compound, space group, case, functional, remark, log10 of the helium solubility (atoms per host atom) at 100 °C, log10 of the helium solubility (atoms per host atom) at 400 °C, log10 of the helium solubility (atoms per host atom) at 800 °C
ScAl, Pm-3m, "interstitial He, under 1 bar of He, if no compound forms", RPBE on rescaled r2SCAN geometries, not checked against measurements, -47.1, -28.8, -20.3
cubic AlOs, Pm-3m, "helium interstitial (He_{i}), under 1 bar of He, if no compound forms", r2SCAN, not checked against measurements, -73.8, -43.6, -29.6